With r2SCAN meta-GGA, we obtain for tetragonal MnTa2V (P4/mmm) a V spin moment magnitude (with SOC) of 0.93 μ_B.
Calculations on cubic Co2TiZn (Fm-3m) with r2SCAN meta-GGA yield an ε_1 at 633 nm of 7.4 and an imaginary part of the dielectric function at 633 nm of 22.
With r²SCAN+U, we obtain for orthorhombic KNi4O12P3 (Pnnm) a valence band effective density of states N_v at room temperature of 1.6e+20 cm⁻³, a separation of the two highest valence bands in the VBM spin channel of 0.00 eV and an absolute energy difference between the majority- and minority-spin VBMs of 0.38 eV.
With r2SCAN meta-GGA, we obtain for rhombohedral InMg6Rh (R-3m) an energy width ΔE of the hyperbolic window of 0.00 eV and an average imaginary part of the interband relative permittivity (800–2500 nm) of 39.